DFT results

orthorhombic Pb2CaO3 in Pnma, #62, temperature: 300, mass of: Pb, mass: 118.7 by Boltzmann equation in r2SCAN+rVV10, with Pb's mass set to 118.7 => mean lattice thermal conductivity at 300 K by the Boltzmann equation in r2SCAN, with one element's mass changed 4.45 W/(m K), lattice thermal conductivity in its best direction at 300 K by the Boltzmann equation in r2SCAN, with one element's mass changed 7.28 W/(m K), lattice thermal conductivity in its worst direction at 300 K by the Boltzmann equation in r2SCAN, with one element's mass changed 1.63 W/(m K), ratio of the best direction's lattice thermal conductivity to the worst's at 300 K by the Boltzmann equation in r2SCAN, with one element's mass changed 4.47, mean lattice thermal conductivity with one isotope of each element at 300 K by the Boltzmann equation in r2SCAN, with one element's mass changed 4.48 W/(m K), mean width of the phonons, as a share of their frequency, at 300 K by the Boltzmann equation in r2SCAN, with one element's mass changed 2.46 %
orthorhombic NaGe2N3 in Cmc21, #36 by DFT-r2SCAN => static dielectric constant 9
orthorhombic In2MgSc5 in Amm2, #38 by DFT-r2SCAN (remark: the magnetic order is undecided) => largest atomic moment 0.47 μB, magnetisation 0.16 T, size of the spin polarisation at Fermi level 61 %, lead of parallel spins over the best other order 0.0 meV per magnetic atom
rhombohedral BiAlCdTe in R3m, #160, temperature: 300, mass of: Al, mass: 112.4 by Boltzmann equation in r2SCAN+rVV10, with Al's mass set to 112.4 => share of the lattice thermal conductivity that is tunnelling between modes at 300 K by the Boltzmann equation in r2SCAN, with one element's mass changed 1.00 %, share of the heat-carrying phonons' scattering that is by four-phonon collisions at 300 K by the Boltzmann equation in r2SCAN, with one element's mass changed 28.0 %, free path beyond which half of the heat is carried at 300 K by the Boltzmann equation in r2SCAN, with one element's mass changed 114.0 nm, lattice thermal conductivity along a at 300 K by the Boltzmann equation in r2SCAN, with one element's mass changed 6.22 W/(m K), lattice thermal conductivity along b at 300 K by the Boltzmann equation in r2SCAN, with one element's mass changed 6.22 W/(m K), lattice thermal conductivity along c at 300 K by the Boltzmann equation in r2SCAN, with one element's mass changed 5.52 W/(m K)
monoclinic GaTm2Ge in P21/m, #11 by DFT-r2SCAN => resistivity at 300 K 34 μΩ cm
orthorhombic Y2La2As3S in Cmmm, #65 by DFT-r2SCAN => net magnetic moment 0.0 μB per atom
monoclinic TaCoCa2O6 in P21/m, #11 by DFT-r2SCAN => bulk modulus 171 GPa
rhombohedral Pt3Te2 in R32, #155 by r2SCAN, from the optical spectrum => plasma energy of the free electrons 3.77 eV
monoclinic BiPbBa2O6 in C2/m, #12 by DFT-r2SCAN => volume 16 Å³ per atom
triclinic TiZrCa2Ge2O10 in P-1, #2 by DFT-r2SCAN => bulk modulus 118 GPa
ScTe5 in P-1 by DFT-r2SCAN => theoretical band gap 0.4 eV
hexagonal Pb2ReHf6 in P-62m, #189 by r2SCAN+rVV10, from the optical spectrum => plasma energy of the free electrons 3.42 eV